Simulation summary

* Si–Ge oxidation by HO<sub>2</sub>⁻(aq) in SiGe modeled as the SiH<sub>2</sub>(GeH<sub>3</sub>)-GeH<sub>3</sub> cluster, 1 further explicit water, etchant at 1 mol/L, multistep oxidation: DLPNO-CCSD(T)/CBS//B3LYP-D4 plus ωB97M-V/SMD solvation (remark: this method missed its lab check; the change with temperature is unreliable; with so few waters the barrier may be far off; ωB97M-V's barriers for Ge and SiGe are far above those from measured etch rates) per-bond log10 TST rate (rate in s⁻¹) for 1 M etchant at T = 80 °C 6.1
* Si–H bond cleavage by water, assisted by aqueous NH<sub>3</sub>, in SiH<sub>2</sub>(SiH<sub>3</sub>)-H (a cluster model of Si), 3 further explicit waters, etchant at 1 mol/L, associative path: r²SCAN-D4/SMD//B3LYP-D4 (remark: this method missed its lab check; the change with temperature is unreliable) per-bond log10 TST rate (rate in s⁻¹) for 1 M etchant at T = 80 °C 0.6